Computed values

With r²SCAN, we obtain for an O atom (bonded to 1 Ga and 2 Zn; 2.78 Å from the defect) at interstitial H (charge -1; as H on metal; nearest metals Zn at 1.7 Å, In at 2.0 Å, Ga at 2.4 Å, Zn at 3.0 Å and Ga at 3.1 Å) in InGaZnO4 quenched into the amorphous state at 3 K ps⁻¹ (remark: not checked against measurements; a learned potential made the glass; usually not the lowest form at this charge; without the cell's charged background, about 0.2 eV higher per unit of positive charge; with the core hole its sign may differ) a ΔEB(O 1s, initial state) with respect to the pristine-film O average of -0.46 eV and an O 1s binding energy shift in the initial-state approximation, relative to the same atom without the defect of -0.11 eV.